First-principles data

Q: What does PBEsol on HSE06 geometries give for a tantalum–scandium defect pair (TaHf–ScHf) in monoclinic hafnium oxide (charge +1, spin 1/2, about C1 symmetry, nucleus: Ta with 7 O at 1.94 to 2.23 Å, part of the defect, 5.35 Å from the atom with the most spin) (remark: transition-metal guests' couplings missed their lab check; the isotropic part lacks core polarization)?
A: The axial component b of the ¹⁸¹Ta hyperfine tensor (A∥ = A_iso + 2b) is 0.00 MHz.

Q: What does r²SCAN give for an O atom (bonded to 3 In; 2.82 Å from the defect) at an O vacancy holding one H (charge -1; as H on metal; the missing O was bonded to 4 In; nearest metals In at 1.9 Å, In at 2.1 Å, In at 2.4 Å, In at 2.9 Å and Ga at 3.5 Å) in amorphous In-Ga-Zn-O (In:Ga:Zn = 3:2:1) (remark: such values missed their lab check; a learned potential made the glass; it may ionize in a larger cell; metals trap two of the electrons, and in HSE06 such forms are almost never as stable as charge +1)?
A: The ¹⁷O C_Q is 4.24 MHz and the η (EFG) is 0.42.

Task: estimate the BEEF-vdW on rev-vdW-DF2 geometries result for an ordered monolayer of the amine C10H6F17N (R-NH2 → RNH2*, R = 1H,1H,2H,2H-perfluorodecyl) on bare Ga2O3(010) in its β phase (remark: not checked against measurements; the uncoated surface has a lower, rebuilt form; a small difference, which magnifies errors).
Answer: reaction energy per additional molecule as coverage goes from 1.46 to 2.91 nm⁻² (negative if favourable) -1.9 eV

Task: estimate the r2SCAN+rVV10 result for the etch step H(g) → H (on the site's neighbour Si), with none of the surface's bonds parted (the first reaction of H• near the Ge-Si back bond of (*Ge)(*Si)GeH2; once the site has reacted with 1 H2) on Si0.5Ge0.5(100)-(2×1), with one H on each dimer atom (near the site: one Si that starts bonded to Si at 2.35, Si at 2.37, Si at 2.38 and Ge at 2.39 Å, 1.22 nm² cell) (remark: its k-points omit Γ, so the gap may be too wide; one random arrangement of the alloy).
Answer: E_HOMO − E_vac of the slab before reaction -5.07 eV and E_LUMO (slab, before reaction, vs. vacuum) -3.31 eV

Q: What does r²SCAN give for one additional He atom incorporated in an amorphous TiN matrix (one simulation cell, highest-energy saddle on the lowest-barrier system-spanning path, near neighbours Ti 1.86, 1.91, 2.22, 2.27 Å, without ZPE) (remark: not checked against measurements; for H in metallic glasses such barriers are mostly above the measured ones; a learned potential made the glass)?
A: The E_P per atom, from He gas is 3.31 eV and the activation energy for diffusion is 2.15 eV.

Task: estimate the HSE result for a nitrogen–fluorine defect pair (NO–FO) in baddeleyite (zirconia) (charge -1, spin 1/2, on the O site with 4 Zr at a mean 2.21 Å and the O site with 3 Zr at a mean 2.09 Å, about C1 symmetry, nucleus: F with 3 Zr at 2.18 to 2.31 Å, part of the defect, 2.18 Å from the atom with the most spin) (remark: in a test radical the isotropic part was over 25% off the all-electron value).
Answer: a_iso(¹⁹F) 10.0 MHz and axial component b of the fluorine-19 hyperfine interaction (A∥ = a_iso + 2b) 7.12 MHz

Task: estimate the HSE result for substitutional silver on the carbon site (AgC) in Si2CN4 (silicon carbodiimide nitride) [Aea2, No. 41] (remark: a further charge may be stable).
Answer: q_max (stable charge states) 1 e and minimum stable charge q_min -3 e

Q: What does RPBE on r2SCAN geometries give for vacancy-mediated migration of tantalum in MoN (molybdenum mononitride) [Pnma, No. 62] (Mo-site substitution plus Mo vacancy, b < c < a cell convention) (remark: not checked against measurements; the perfect host can distort, which makes this less sure; a lower path may be missing; activation energies built on it missed their lab check)?
A: The diffusion barrier along [100] is 2.90 eV, the upper bound on the migration barrier for three-dimensional diffusion is 2.98 eV and the E_saddle,max (solute hops) − E_min (solute–vacancy pair) is 2.49 eV.